Calculated properties

Within r2SCAN+SOC, conduction-band electrons in MnRbO4 (Pnma) (remark: The electrons are so heavy that they may hop rather than move in bands, which the calculation assumes) is found to have a Seebeck coefficient (1e+18 cm⁻³ doping, 900 K) of -854 μV K⁻¹, a Seebeck coefficient (1e+19 cm⁻³ doping, 900 K) of -656 μV K⁻¹, a Seebeck coefficient (1e+20 cm⁻³ doping, 900 K) of -457 μV K⁻¹ and a Seebeck coefficient (1e+21 cm⁻³ doping, 900 K) of -259 μV K⁻¹.
Within r2SCAN+SOC, conduction-band electrons in weberite-type GaMgAg2F7 is found to have a Seebeck coefficient (1e+18 cm⁻³ doping, 900 K) of -557 μV K⁻¹, a Seebeck coefficient (1e+19 cm⁻³ doping, 900 K) of -360 μV K⁻¹ and a Seebeck coefficient (1e+20 cm⁻³ doping, 900 K) of -175 μV K⁻¹.